{"formula": "Rb4AgCl7", "sg": "#12", "xc": "r²SCAN+rVV10", "volume [Å³ per atom]": 32.3}
{"formula": "La2Co4Ge3As", "sg": "P4mm", "xc": "DFT (r2SCAN)", "volume [Å³ per atom]": 17.2}
{"formula": "TlThCl5", "sg": "#71", "xc": "r²SCAN+rVV10", "volume [Å³ per atom]": 40.0}
{"formula": "Hf2TiAu", "sg": "#123", "xc": "DFT (r2SCAN)", "volume [Å³ per atom]": 19.5}
{"formula": "AcInTeO6", "sg": "#163", "xc": "DFT (r2SCAN)", "volume [Å³ per atom]": 15.1}
{"formula": "Sr4Zn", "sg": "#139", "xc": "DFT (r2SCAN)", "volume [Å³ per atom]": 44.7}
{"formula": "SrSiP2", "sg": "#122", "xc": "DFT (r2SCAN)", "volume [Å³ per atom]": 23.0}
{"formula": "Sr3Mn2AmO8", "sg": "Amm2", "xc": "r²SCAN+U", "volume [Å³ per atom]": 13.0}